{"formula": "GaP", "case": "(H_i–Te_P) defect complex, charge +1, spin 1/2, about Cs symmetry, nucleus: P with 4 Ga at 2.36 Å, 2.36 Å from the atom with the most spin", "xc": "DD-PBE0 on HSE06 geometries", "remark": "this charge is never the stable one; the isotropic part lacks core polarization", "isotropic ³¹P hyperfine coupling a [MHz]": 65.9, "axial ³¹P hyperfine coupling b (A∥ = a + 2b) [MHz]": 11.8}